First-principles data

r2SCAN meta-GGA run on Ta4WC5 in R-3m, -1.5% biaxial strain in the (0001) plane finished: density of states within about 0.2 eV of the Fermi level = 0.314 states/eV per atom, energy relative to the unstrained cell = 9.938 meV/atom, mean in-plane stress, positive in tension = -9.710 GPa